crystal & symmetry & functional & ρλ along the worst axis [×10⁻¹⁶ Ω m²] \\
\hline
VRhB3 & Cmcm & DFT (r2SCAN) & 28.6 \\
LaZnGa6 & P4/mmm, No. 123 & DFT (r2SCAN) & 40.9 \\